First-principles data

Task: estimate the LAK on r2SCAN geometries result for an In atom (neighbours O at 2.12, 2.17, 2.20, 2.23 and 2.48 Å; H at 1.83 Å; nearest metal In at 3.23 Å; 1.83 Å from the defect) at interstitial H (charge -1; as H on metal; nearest metals In at 1.8 Å, In at 2.0 Å, In at 3.0 Å, In at 3.4 Å and Ga at 3.5 Å) in amorphous In-Ga mixed oxide with a molar In-to-Ga ratio of 2:1 (remark: such values missed their lab check, which had only other elements; a learned potential made the glass; usually not the lowest form at this charge; includes a lasting rearrangement of the glass).
Answer: ¹¹⁵In quadrupolar coupling constant C_Q 217 MHz and η$_Q$ 0.82

Task: estimate the RPBE result for H diffusion along the Σ5 (001) twist grain boundary in bcc Mo (remark: the same calculation in r2SCAN missed its lab check).
Answer: diffusion activation energy along [310], including any defect formation 0.35 eV, diffusion activation energy along [-130], including any defect formation 0.35 eV, activation energy in the easiest direction minus the bulk value 0.19 eV and ΔQ + E$_{seg}$ for the direction of lowest activation energy, with ΔQ = Q$_{gb}$ − Q$_{bulk}$ -0.67 eV

Task: estimate the G0W0@ωB97X-D3(BJ)//ωB97X-D3(BJ) result for gaseous CoCl2(AsH3) (name: (arsine)dichlorocobalt) (remark: not checked against measurements).
Answer: electron binding energy of occupied level 13, numbered downward from the highest with degenerate levels taken together 12.1 eV, electron binding energy of occupied level 14, numbered downward from the highest with degenerate levels taken together 12.7 eV, electron binding energy of occupied level 15, numbered downward from the highest with degenerate levels taken together 13.1 eV, electron binding energy of occupied level 16, numbered downward from the highest with degenerate levels taken together 13.5 eV, electron binding energy of occupied level 17, numbered downward from the highest with degenerate levels taken together 14.0 eV and electron binding energy of occupied level 18, numbered downward from the highest with degenerate levels taken together 14.5 eV

Q: What does DD-PBE0 on HSE06 geometries give for a silicon–hydrogen defect pair (Si$_{B}$–H$_{i}$) in c-BN (charge +1, spin 1/2, about C3v symmetry, nucleus: N with 4 B at 1.53 to 1.57 Å, 3.13 Å from the atom with the most spin, mean of 3 alike) (remark: this charge is never the stable one)?
A: The isotropic hyperfine parameter A$_{iso}$ of ¹⁴N is 5.91 MHz, the ¹⁴N anisotropic hyperfine constant b (A∥ = a + 2b) is 0.61 MHz, the ¹⁴N NQCC is -0.16 MHz and the spin density integrated over the atom's Voronoi cell is 0.010 electrons.

Q: What does LAK + Landauer transport give for the (11-26) symmetric tilt grain boundary about the [1-100] axis in hcp Zr (remark: the same calculation in r2SCAN missed its lab check; a lower structure may exist; may depend on the cell's size)?
A: The resistance–area product (RA) is 1.69 fΩ m², the electron reflection coefficient R (mean) is 48.1 % and the Landauer conductance divided by cross-sectional area is 0.2839 ×10¹⁵ S/m².

Task: estimate the HISS result for an O vacancy near the amorphous SiO$_2$/β-Ga$_2$O$_3$(-201) interface (6.1 Å into the β-Ga$_2$O$_3$ layer from interface 2, site with 4 gallium neighbours) (remark: one site in one model; not converged with the cell's size; an unsure charge correction; the same calculation in HSE06 missed its lab check).
Answer: effective U for charge state +1 -0.79 eV

Q: What does r2SCAN on r2SCAN+rVV10 geometries give for a C atom (bonded to H and 3 C; one of 3 alike) of intact adsorbed La(iPrCp)3 on (101)-oriented α-cristobalite SiO$_2$ with a single-silanol surface concentration of 4.9 × 10¹⁴ cm⁻² (0.61 nm⁻² coverage)?
A: The ground-state Bader charge of C is 0.12 e and the difference between the highest and lowest initial-state C 1s shifts of like atoms is 0.15 eV.

Task: estimate the r2SCAN+rVV10//rev-vdW-DF2 result for CF* → C* + F* on O-precovered Ru(0001) (3.9 O atoms/nm²) (slab cell with a surface area of 1.02 nm²) (remark: the same calculation in rev-vdW-DF2 missed its lab check on clean surfaces' barriers).
Answer: transition-state energy relative to the adsorbed reactant 1.15 eV, E$_a$ of the reverse step, with the products adsorbed apart as the reference 1.40 eV and transition-state energy relative to that on the clean surface, both referenced to the gas phase 0.88 eV